Computed values

Within detailed balance with unit sticking on r2SCAN+rVV10//rev-vdW-DF2, atomic I adsorbed on Al-terminated θ-CuAl2(001) (remark: the same calculation in rev-vdW-DF2 missed its lab check on binding energies) is found to have a log₁₀ of the desorption rate coefficient in s⁻¹ at 200 °C of -17.5, a log₁₀ of the desorption rate coefficient in s⁻¹ at 300 °C of -12.0 and a log₁₀ of the desorption rate coefficient in s⁻¹ at 400 °C of -8.2.
Within r2SCAN + T-matrix and Boltzmann transport, Bi_As in gallium monoarsenide (GaAs) (neutral, defect concentration 1 × 10²⁰ cm⁻³) (remark: this method missed its lab check) is found to have an average phonon-defect scattering rate at 0.5 THz of 0.050 ns⁻¹, an average phonon-defect scattering rate at 1 THz of 1.6 ns⁻¹, an average phonon-defect scattering rate at 1.5 THz of 80 ns⁻¹, an average phonon-defect scattering rate at 2 THz of 57 ns⁻¹, an average phonon-defect scattering rate at 3 THz of 38 ns⁻¹ and an average phonon-defect scattering rate at 4 THz of 9.8 ns⁻¹.
Within PBE0-D3(BJ), gaseous CoCp(CO)(SMe2) (remark: a ground state's spin is unsure) is found to have a triplet energy relative to the singlet state of 14.4 kJ/mol.
Within rev-vdW-DF2, trisilylamine adsorbed on bare θ-TaN(0001), ending in Ta (coverage 1.12 per nm², reacted: split into Si3NH7 (on Ta) and 2 × H (on Ta), 2 Si-H bonds opened) (remark: the same calculation in r2SCAN+rVV10 missed its lab check; the surface is metastable, as it has a lower form; other products may be lower) is found to have a reactive adsorption energy relative to the gas-phase molecule (negative = exothermic) of -8.86 eV.